crystal	system	method	remark	result
clean Co(0001)	surface Co atom (bonded to 9 Co, and to O of the adsorbate; level with the adsorbate-free surface's top heavy atom; one of 2 alike) beside reacted MoOCl4 (split into Cl2MoO (on Co) and 2 × Cl (on Co)), coverage 1.19 per nm²	PBEsol ΔSCF on r²SCAN+rVV10 geometries	its lab check passed, but had no case like this; other products may be lower; about the mean of a spin-split line	binding energy offset of the cobalt 2p3/2 photoemission peak from the substrate's own peak -0.16 eV
clean Si-Co-Si trilayer-terminated CoSi2(111)	surface Co atom (bonded to H and 7 Si; 0.5 Å below the adsorbate-free surface's top heavy atom) beside reacted SiH3(NMe2) (split into C2H8NSi (on Co and Si) and H (on Co and Si)), coverage 0.91 per nm²	r²SCAN ΔSCF on r²SCAN+rVV10 geometries	its lab check passed, but had no case like this; other products may be lower	binding energy offset of the cobalt 2p3/2 photoemission peak from the substrate's own peak -0.09 eV; initial-state Co 2p3/2 chemical shift referenced to the substrate signal 0.05 eV; Co 2p3/2 core-level shift from the substrate line (final-state part only) -0.14 eV